DFT results

Formula  Symmetry  Case  Theory  Remark  Result
monoclinic Ta<sub>2</sub>PdSe<sub>6</sub>  C2/m  -  r2SCAN+rVV10  -  formation energy per atom -0.79 eV per atom
RbCa2Ta3O10  P4/mmm  (001) surface  r2SCAN  may be polar  surface energy 1.32 J/m^2
hexagonal GdNiZn (11-21) surface  P-62m  -  RPBE  -  H adsorption energy (RPBE) -0.55 eV
monoclinic Nb<sub>3</sub>NiSi<sub>3</sub> (001) surface  C2/m  without spin polarization  PBEsol  -  surface energy 2.17 J/m^2